Calculated properties

compound & space group & case & method & defect formation energy [eV] \\
\hline
RbTi5Se8 & C2/m & neutral Ti interstitial, 28-atom cell, from the pure elements & r2SCAN & -0.1 \\
Ti3PtSe6 & R-3 & neutral Ti vacancy (site 2 of 2), 30-atom cell, from the pure elements & PBEsol & 3.6 \\